rSCAN run on Au3TaTe4 in P-42m, #111 finished: theoretical band gap = 0.00 eV
HSE06+D3 run on C8H26Al2N4 in P-1, #2 finished: theoretical band gap = 4.99 eV